AgTaS3 (Cmcm), Re substituting for Ta, 1 in 6 | DFT (r2SCAN) | DOS near E_F (about ±0.4 eV) 0.121 states/eV per atom